Calculated properties

Calculations on CaMgAu (P4/nmm) with DFT (r2SCAN) yield a volume per atom of 23.9 Å^3/atom.

With r2SCAN+rVV10, we obtain for C10H10O6 (C2/c) a volume per atom of 8.7 Å^3/atom.

Calculations on HfTiN$_{2}$ (P6$_{3}$/mmc) with DFT (r2SCAN) yield a volume per atom of 10.7 Å^3/atom.

Calculations on Ba$_{7}$Au$_{4}$P (Cm) with DFT (r2SCAN) yield a volume per atom of 40.2 Å^3/atom.

With DFT (r2SCAN), we obtain for FeRh$_{3}$Ir$_{4}$ (C2/m) a volume per atom of 13.8 Å^3/atom.

Calculations on V3Zn4 (P21/m) with DFT (r2SCAN) yield a volume per atom of 13.9 Å^3/atom.

Calculations on YSc$_{2}$Sn (P4/mmm) with DFT (r2SCAN) yield a volume per atom of 25.0 Å^3/atom.

Calculations on La$_{2}$Ir$_{3}$ZnAs$_{4}$ (P-4m2) with DFT (r2SCAN) yield a volume per atom of 19.1 Å^3/atom.